DFT results

formula  space group  system  theory  result
ordered LaW2Si0.5Ge1.5C  I4mm, No. 107  uniaxial [110] strain of +1.6%, laterally clamped  PET-MAD-S 1.6 (machine-learned potential)  lowest q = 0 optical phonon frequency ν_opt (minus sign if imaginary) 81.64 cm⁻¹
Sr2BaGa  P4mm, No. 99  -  r2SCAN+SOC  enthalpy of formation -0.22 eV/atom
CaAg4P2  Cmmm, No. 65  -  DFT-PBEsol  bulk modulus 96 GPa
Mo2Ru  I4/mmm, No. 139  -  DFT-r2SCAN  cell volume per atom 15.1 Å3/atom